DFT results

Within DFT (PBEsol), the Mn-Fe compound Mn2Fe3 (Fmmm, #69) is found to have an energy of formation of 0.07 eV per atom. Within PET-OMAD-S+D3(BJ) (machine-learned potential), As2SeTe2 (C2/m) is found to have an energy of formation of 0.01 eV per atom. Within DFT-LDA, ordered HgS0.5Se0.5 (P3m1, #156) is found to have an energy of formation of -0.23 eV per atom. Within DFT (PBEsol), HfGeO4 (P-421m) is found to have an energy of formation of -2.63 eV per atom. HfGeSi2O8 (P2/m, #10) was studied in DFT (PBE), where its energy of formation equals -2.49 eV per atom. InGaAsSb (R3m, #160) was studied in DFT-LDA, where its energy of formation equals -0.17 eV per atom. SnMg4SiO8 (C2/m, #12) was studied in DFT (r2SCAN) (remark: doubtful: it includes the strain energy of another functional's geometry), where its energy of formation equals -2.74 eV per atom. Within vdW-DF-C09, ruthenium cobalt nickel silicide (Ru2CoNi2Si10) (R3m, #160) is found to have an energy of formation of -0.37 eV per atom. Within AM05, Li2AsBiO6 (R3, #146) is found to have an energy of formation of -1.30 eV per atom. Within DFT (PBE), lead manganese telluride (PbMnTe2) (C2/m, #12) is found to have an energy of formation of -0.22 eV per atom. tetragonal SrSnO3 (I4/mcm) was studied in DFT-LDA, where its energy of formation equals -2.62 eV per atom. Experimentally, LiNbO3 (R3c) has a formation enthalpy of -1338 kJ/mol. Within revPBE, paraelectric lithium niobate is found to have an energy of formation of -2.47 eV per atom. Within DFT (PBE), terbium nickel silicide (Tb2Ni12Si7) (P-6, #174) is found to have an energy of formation of -0.68 eV per atom. Within DFT (PBE), GeTiO4 (P-42_1m, #113) is found to have an energy of formation of -2.22 eV per atom. Ga4In4SSe7 (Pm, #6) was studied in r2SCAN+D3(BJ) (remark: doubtful: it includes the strain energy of another functional's geometry), where its energy of formation equals -0.67 eV per atom. Within DFT-LDA, YSiGeNbO8 (I-4m2, #119) is found to have an energy of formation of -2.97 eV per atom.